{"compound": "monoclinic Ba4GdPd3O12", "space_group": "C2/m", "method": "r2SCAN", "electrons per atom (filled shells, Pd 4d)": 7.8, "band centre from the Fermi level (filled shells, Pd 4d) [eV]": -3.96, "electrons per atom (filled shells, O 2p)": 5.0, "band centre from the Fermi level (filled shells, O 2p) [eV]": -2.28}
{"compound": "NaTlFe2I8", "space_group": "C2/m", "method": "HSE06", "calculated band gap [eV]": 2.0}